First-principles data

With LDA, we obtain for a hafnium substitutional on aluminum (Hf_Al) in cubic aluminum antimonide (AlSb) (space group F-43m) (1 of 27 replaced) (remark: doubtful) a net magnetic moment of the simulation cell (spin only) of 0.004 μ_B and a largest local magnetic moment (spin contribution) of 0.002 μ_B. With r²SCAN, we obtain for neutral antisite tellurium on the antimony sublattice (Te_Sb) in a sheet of SnBiSbTe4 (28-site supercell) (remark: doubtful) a net magnetic moment of the simulation cell (spin only) of 1 μ_B and a largest local magnetic moment (spin contribution) of 0.321 μ_B. With GGA-PBEsol, we obtain for a phosphorus substitutional on oxygen (P_O) (3-fold site) in beta-HfMo2O8 (1 of 32 replaced) a net magnetic moment of the simulation cell (spin only) of 1 μ_B and a largest local magnetic moment (spin contribution) of 0.371 μ_B. With GGA-PBEsol, we obtain for the neutral oxygen vacancy (Vac_O) (site 7 of 10) in triclinic tantalum niobium vanadium oxide (TaNbV2O10) (space group P1) (28-site supercell) (remark: doubtful: it relaxed to a cell whose proportions differ from the given one's by over 8%) a net magnetic moment of the simulation cell (spin only) of 2 μ_B and a largest local magnetic moment (spin contribution) of 0.448 μ_B. With r2SCAN+rVV10, we obtain for a chromium substitutional on tin (Cr_Sn) in stannite-type Cu2CdSnSe4 (1 of 4 replaced) a net magnetic moment of the simulation cell (spin only) of 2 μ_B and a largest local magnetic moment (spin contribution) of 2.763 μ_B. With optB86b-vdW+U, we obtain for the neutral oxygen vacancy (V_O) in alpha-Mn2O3 (space group Ia-3) (40-site supercell) a net magnetic moment of the simulation cell (spin only) of 66 μ_B and a largest local magnetic moment (spin contribution) of 4.355 μ_B. With HSE06+D3(BJ), we obtain for neutral lithium in an interstitial position (Li_i) in monoclinic Sc2Br2Cl (space group C2/m) (30-site supercell) (remark: doubtful: a missing or small moment may come from starting with too little spin, or none) a net magnetic moment of the simulation cell (spin only) of 0.000 μ_B and a largest local magnetic moment (spin contribution) of 0.086 μ_B. With GGA-PBEsol, we obtain for neutral antisite arsenic on the indium sublattice (As_In) (site 5 of 6) in trigonal In6N4PAs (space group P3m1) (36-site supercell) (remark: doubtful) a net magnetic moment of the simulation cell (spin only) of 0.234 μ_B and a largest local magnetic moment (spin contribution) of 0.040 μ_B. Calculations on Ca substituting for Zr in La2Zr2O7 (space group Fd-3m) (1 in 8) with r2SCAN+D3(BJ)-ATM yield a net magnetic moment of the simulation cell (spin only) of 2 μ_B and a largest local magnetic moment (spin contribution) of 0.243 μ_B. Calculations on the neutral lanthanum vacancy (V_La) in cubic strontium lanthanum cobalt hydride (SrLaCoH6) (space group F-43m) (36-site supercell) with r2SCAN-L (remark: doubtful) yield a net magnetic moment of the simulation cell (spin only) of 4.867 μ_B. Calculations on an aluminum substitutional on platinum (Al_Pt) in L12 MnPt3 (1 of 24 replaced) with GGA-PBEsol (remark: doubtful) yield a net magnetic moment of the simulation cell (spin only) of 33.39 μ_B. Calculations on a rhodium substitutional on silicon (Rh_Si) in tetragonal SiS2 (1 of 8 replaced) with WC yield a net magnetic moment of the simulation cell (spin only) of 1 μ_B and a largest local magnetic moment (spin contribution) of 0.423 μ_B. Calculations on a boron substitutional on carbon (B_C) in calcite CaCO3 (1 of 8 replaced) with optB88-vdW yield a net magnetic moment of the simulation cell (spin only) of 0.994 μ_B and a largest local magnetic moment (spin contribution) of 0.247 μ_B. Calculations on a tantalum substitutional on sulfur (Ta_S) in hexagonal CaSO4 (space group P6422) (1 of 6 replaced) with r²SCAN yield a net magnetic moment of the simulation cell (spin only) of 1 μ_B and a largest local magnetic moment (spin contribution) of 0.167 μ_B. With r2SCAN+rVV10, we obtain for a nickel substitutional on vanadium (Ni_V) in scheelite-type YVO4 (space group I41/a) (10% Ni doping) (remark: doubtful: the cells may be in different spin or electronic states, so their differences needn't come from the stated change) a net magnetic moment of the simulation cell (spin only) of 3 μ_B and a largest local magnetic moment (spin contribution) of 1.475 μ_B. With r²SCAN, we obtain for neutral nitrogen in an interstitial position (N_i) in trigonal strontium calcium silicide (SrCaSi) (space group P31m) (27-site supercell) (remark: doubtful) a net magnetic moment of the simulation cell (spin only) of 0.493 μ_B and a largest local magnetic moment (spin contribution) of 0.021 μ_B.